Simulation summary

Within r2SCAN+rVV10, the band of the O-H stretch of hydrogen-bonded OH bonded to Si (one mode per cell) at the reacting site after the step O-SiMe3* + AlCl3 → O-AlCl2* + SiMe3Cl (earlier: SiMe3(NMe2) binds at O-H and loses NMe2 as HNMe2) on SiO2(101) (α-cristobalite, 4.9 single silanols/nm²) (1.6 nm² cell) (remark: such values missed their lab check in r2SCAN+rVV10; the product may have lower forms) is found to have a harmonic wavenumber of 3609 cm-1 and a harmonic wavenumber with D in place of H of 2628 cm-1.